Calculated properties

compound, system, functional, remark, core-level Al 2p binding-energy shift (relative to the same atom without the defect) [eV], initial-state part of the Al 2p shift (relative to the same atom without the defect) [eV], final-state (screening) part of the Al 2p shift (relative to the same atom without the defect) [eV]
pseudomorphic Al0.25Ga0.75N on GaN(0001), Al atom (bonded to 4 N at 1.89 to 1.91 Å; 3.4 Å from the defect's centre; 4.2 Å into the Al0.25Ga0.75N from the interface at the Ga face (0001) of GaN) at interstitial H (charge +1; 5.4 Å into the Al0.25Ga0.75N from the interface at the Ga face (0001) of GaN) in a stack, PBEsol ΔSCF on HSE06 geometries, atoms' shifts narrowly missed their lab check; one small model of the interface; the alloy is an ordered stand-in; the frozen core made Al's shifts 12% off in test molecules, 0.35, 0.34, 0.01